Simulation summary

r2SCAN meta-GGA predicts that SrFe2Se4 (I4/m) has a formation energy of -0.9 eV per atom. r2SCAN+rVV10 predicts that Ti2N2BrF (P-1, no. 2) has a formation energy of -2.1 eV per atom. optB86b-vdW gives Pd3Se4Cl2 (C2/m, no. 12) a formation energy of -0.4 eV per atom. r2SCAN meta-GGA predicts that Ca2Cu2O5 (Cmcm, no. 63) has a formation energy of -1.8 eV per atom.